Computed values

amorphous Al2O3 slab bearing 7.2 OH per square nanometer of surface, band of the antisymmetric Al-O stretch of O bonded to three Al and Hf (mixed with the motion of the slab's own bonds; one mode per cell) at the reacting site after the step O-H* + HfCl4 → O-HfCl3* + HCl, 1.1 nm² supercell
functional: rev-vdW-DF2
remark: such values missed their lab check in r2SCAN+rVV10; one small patch, and a learned potential made the glass; other bonds also changed, which the equation doesn't show; the product may have lower forms
harmonic vibrational wavenumber ν̃: 735 1/cm

amorphous SiO2 slab bearing 4.1 OH per square nanometer of surface, band of the Si-O stretch of O bonded to Hf and Si (the higher in wavenumber of 2 such; one mode per cell) at the reacting site after the step (O)2Hf(NEtMe)2* + H2O → (O)2Hf(NEtMe)(OH)* + HNEtMe (earlier: Hf(NEtMe)4 binds at O-H and loses NEtMe as HNEtMe, then the grafted group loses NEtMe as HNEtMe to another O-H), 1.5 nm² supercell
functional: r2SCAN+rVV10
remark: such values missed their lab check in r2SCAN+rVV10; one small patch, and a learned potential made the glass; the product may have lower forms
harmonic vibrational wavenumber ν̃: 1066 1/cm
harmonic frequency with H replaced by D: 1061 1/cm

wurtzite GaN in P6_3mc, fluorine–fluorine complex (F_i–F_i), charge -1, Cs symmetry, local vibrational mode: the 3rd highest of 4 found about its light atoms, shared by the defect's F and F, in a phonon gap
functional: PBEsol at r2SCAN's lattice
remark: its lab check passed, but had no case like this
ω_harm: 405 1/cm

amorphous InGaZnO4 slab bearing 6.9 OH per square nanometer of surface, band of the W-O stretch of OH bonded to Ga and W (mixed with the bend of OH bonded to Ga and In; one mode per cell) at the reacting site before the step O-H* + O-WF5* → (O)2WF4* + HF (earlier: WF6 binds at O-H and loses F as HF), 1.2 nm² supercell
functional: DFT-PBEsol
remark: such values missed their lab check in r2SCAN+rVV10; one small patch, and a learned potential made the glass
harmonic vibrational wavenumber ν̃: 481 1/cm

bare Rh(111), band of the C-H stretch of CH bonded to two C and Rh (the higher in wavenumber of 2 such; 4 modes per cell) at the reacting site before the step C5H5* + H* → CpH (earlier: CpH dissociates at a bond to H), 1.0 nm² cell
functional: rev-vdW-DF2
remark: such values missed their lab check in r2SCAN+rVV10
mean harmonic wavenumber weighted by IR intensity: 3088 1/cm

silicon (001) (clean, 2x1 reconstruction), gain peak (mostly the antisymmetric stretch of H bonded to Ge and Si) in the infrared difference spectrum (after less before, reacting groups only, field normal to the surface, 20 cm-1 line width) of the step Ge2H6(g) → Ge2H5* + H* (at neighbouring atoms of two dimers in one row (bare Si and bare Ge)), 2.4 nm² supercell
functional: r2SCAN+rVV10
remark: the product may have lower forms
harmonic vibrational wavenumber ν̃: 1591 1/cm

β-Si3N4(10-10) functionalized with NH2 at 4.5/nm² and NH at 4.5/nm², band of the antisymmetric N-H stretch of hydrogen-bonded NH2 bonded to Si (4 modes per cell) at the reacting site before the step N-H* + Hf(NMe2)4 → N-Hf(NMe2)3* + HNMe2, 1.3 nm² supercell
functional: DFT-PBEsol
remark: such values missed their lab check in r2SCAN+rVV10
mean harmonic wavenumber weighted by IR intensity: 3439 1/cm

4H-SiC, defect pair of carbon on the silicon site and vanadium at the silicon position, 4H polytype, charge -1, C1 symmetry, local vibrational mode: the 3rd highest of 5 found about its light atoms, mostly of atoms other than the defect's C, in a phonon gap
functional: DFT-r2SCAN
remark: its lab check passed, but had no case like this; the defect has a further local mode, which wasn't calculated
ω_harm: 689 1/cm
ω_harm (96-site cell, 1 k-point): 688 1/cm
harmonic vibrational wavenumber after ¹²C → ¹³C isotopic substitution of the defect's C: 687 1/cm

clean Mo(110), band of the umbrella of CH3 bonded to Ga and Mo (one mode per cell) at the reacting site after the step GaMe3 → GaMe2* + Me*, 1.1 nm² supercell
functional: DFT-PBEsol
remark: such values missed their lab check in r2SCAN+rVV10; the product may have lower forms
harmonic vibrational wavenumber ν̃: 1159 1/cm

MgO in Fm-3m, aluminum–hydrogen complex (Al_Mg–H_i), charge 0, Cs symmetry, local vibrational mode: the 2nd highest of 4
functional: RPBE at r2SCAN's lattice
ω_harm (78-site cell, 1 k-point): 1721 1/cm

bare InP(110) surface, band of the rock of CH3 bonded to N (the higher in wavenumber of 2 such; one mode per cell) at the reacting site after the step SiMe3(NMe2) → SiMe3* + NMe2*, 1.5 nm² supercell
functional: DFT-PBEsol
remark: the product may have lower forms
harmonic vibrational wavenumber ν̃: 1203 1/cm

hydroxylated (-111) surface of monoclinic HfO2 with 2.3 terminal OH/nm² and 2.3 bridging OH/nm², band of the antisymmetric Hf-O stretch of O bonded to three Hf and Mo (mixed with the Mo-O stretch of O bonded to three Hf and Mo; the highest in wavenumber of 3 such; one mode per cell) at the reacting site after the step O-MoF5* + H2O → O-MoF4(OH)* + HF (earlier: MoF6 binds at O-H and loses F as HF), 1.3 nm² supercell
functional: r2SCAN+rVV10
remark: such values missed their lab check in r2SCAN+rVV10; other bonds also changed, which the equation doesn't show; the product may have lower forms; less sure, as it couples to atoms that were held
harmonic vibrational wavenumber ν̃: 573 1/cm
harmonic frequency with H replaced by D: 564 1/cm

zinc-blende SiGe in F-43m, P on Ge's site next to interstitial O, an ordered alloy, charge +1, Cs symmetry, local vibrational mode: the 4th highest of 7
functional: DFT-r2SCAN
ω_harm: 433 1/cm